Calculated properties

compound	case	theory	remark	result
parkerite-type Bi$_2$Ni$_3$Se$_2$	r2SCAN-relaxed structure, c < b < a	r2SCAN + Boltzmann transport with a constant mean free path	this method missed its lab check; the bands' parts of the mean Hall coefficient nearly cancel, so unequal scattering could change even its sign	ordinary Hall coefficient R$_0$ in the weak-field limit at 295 K, averaged over directions (negative for electron-like carriers) 1.57 ×10⁻¹⁰ m³/C
fcc Rh(111) / Al-terminated θ-CuAl2(110) junction	ordered bottom → top, 3:1 lateral supercell, strained ≤2.6%, close-packed directions in parallel	r²SCAN	an idealized interface	interface interlayer spacing, Rh below, CuAl$_2$ above 1.66 Å; closest Rh–Al contact across the lower Rh/upper CuAl$_2$ interface 2.40 Å; closest Rh–Cu contact across the lower Rh/upper CuAl$_2$ interface 2.67 Å
a-SiO$_2$	one triplet O2 molecule, at the critical doorway of a single cell, a ring made of 8 Si and 8 O, centred 2.06 Å from the nearest atom in the unperturbed glass structure, O–O closest approach of 2.56 Å	r2SCAN+rVV10	not checked against measurements; a learned potential made the glass; the search can miss sites where the gas takes an electron or reacts	permeation barrier (highest point on the lowest-barrier path through the glass, relative to the free gas) 0.61 eV; migration barrier from the lowest-energy site to the highest saddle point on the most favorable path through the glass 0.94 eV; ZPVE contribution to the permeation energy barrier 0.05 eV
corundum (Al$_2$O$_3$)	Si-vacancy pair (Si$_\text{Al}$–V$_\text{Al}$), charge +1, spin 3/2, about C3 symmetry, nucleus: O with 4 Al at 1.85 to 2.03 Å, 2.74 Å from the atom with the most spin, mean of 3 alike	HSE06	the ground state is unsure	a$_{iso}$(¹⁷O) -0.89 MHz; ¹⁷O axial hyperfine parameter b with A∥ = a + 2b -1.18 MHz; eQV_zz/h at the ¹⁷O nucleus 1.90 MHz; η 0.54; net spin within the atom's Voronoi cell 0.019 electrons; s-orbital spin population in the atom's PAW sphere 0.001 electrons
single gas-phase pair of neutral B and K atoms	most stable electronic state found, E = 0 for the dissociated atoms	scalar-relativistic Hartree-Fock	not checked against measurements	interaction energy at a separation of 1.3 Å 10.48 eV; interaction energy at a separation of 1.4 Å 7.858 eV; interaction energy at a separation of 1.5 Å 5.991 eV; interaction energy at a separation of 1.6 Å 4.557 eV; interaction energy at a separation of 1.8 Å 2.469 eV; interaction energy at a separation of 2 Å 1.133 eV
aqueous reaction in which a water molecule, assisted by HF, cleaves the Si-F bond of Si(OH)$_3$-F	3 additional explicit water molecules, 1 M etchant, associative mechanism	r2SCAN-D4/SMD//B3LYP-D4	this method missed its lab check	Gibbs free energy of activation ΔG‡ at 25 °C for the greatest climb from the reactants or any previously reached minimum 66.7 kJ/mol; log10 of the per-bond transition state theory rate in s⁻¹ at 25 °C in 1 M etchant 1.1
gas-phase ion-pair formation e⁻ + HfCp(NMe2) → Hf(NMe2)⁺ + Cp⁻ + e⁻	-	ωB97M-V//ωB97X-D3(BJ)	not checked against measurements; spin-contaminated	thermodynamic threshold energy at 0 K 8.30 eV
w-Al$_{0.75}$Sc$_{0.25}$N with 18.8% Si and 6.25% compensating vacancies on the cation sublattice	fully relaxed, single Al$_{24}$Sc$_{12}$Si$_9$N$_{48}$ SQS, single domain	HSE06	the same calculation in r2SCAN+rVV10 missed its lab check	piezoelectric strain coefficient d$_{33}$ 20.7 pm/V; piezoelectric strain coefficient d$_{31}$ -6.5 pm/V; piezoelectric strain coefficient d$_{15}$ -1.7 pm/V; d$_{33}$,f of a substrate-clamped film along the c axis 13.47 pm/V
low-density a-InGaZnO$_4$ (ρ = 5.24 g/cm³)	In atom (with a share of the trapped electrons; neighbours O at 2.10, 2.25, 2.26 and 2.30 Å; nearest metal In at 2.74 Å; 1.98 Å from the defect) at an O vacancy holding one H (charge -1; as H on metal; the missing O was bonded to 2 In and 1 Ga; nearest metals In at 1.6 Å, In at 2.0 Å, In at 2.9 Å, In at 3.5 Å and Ga at 3.5 Å)	r²SCAN	not checked against measurements; a learned potential made the glass; metals trap two of the electrons, and in HSE06 such forms are almost never as stable as charge +1; without the cell's charged background, about 0.2 eV higher per unit of positive charge; with the core hole its sign may differ	ΔE$_B$(In 1s, initial state) with respect to the pristine-film In average 0.43 eV; initial-state ΔBE(In 1s) vs. the same atom without the defect 0.06 eV
p(2×2) asymmetric-dimer reconstruction of clean Si(100)	reacted GaEt3 (split into C4H10Ga (on Si) and C2H5 (on Si)), surface concentration Γ = 0.85 nm⁻²	r2SCAN on r2SCAN+rVV10 geometries	other products may be lower	E$_{vac}$(with adsorbate) − E$_{vac}$(without adsorbate) -0.62 eV
gas-phase reaction P(NiPr2)3 → P(NHiPr)(NiPr2)2 + propene	-	r2SCAN-D4//PBE0-D3(BJ)	not checked against measurements	single-step barrier height in enthalpy at 298 K 256.9 kJ/mol
B4 OZn	Na-Si pair (Na$_\text{Zn}$–Si$_\text{Zn}$), charge +1, atom: Na with 4 O at 2.16 to 2.26 Å, part of the defect	r²SCAN	-	Na Bader charge q (ground state) 0.85 e